Within optB86b-vdW, U3Si (I4/mcm) is found to have a total magnetic moment per atom of 0.00 μB/atom.